Simulation summary

At the r2SCAN meta-GGA level, fluorite hafnium dioxide shows a total energy with respect to the P21/c structure of 81.21 meV per atom. According to DFT-LDA, rutile-type zirconium oxide (remark: doubtful: it includes the strain energy of another functional's geometry) has a total energy with respect to the P21/c structure of 101.0 meV per atom.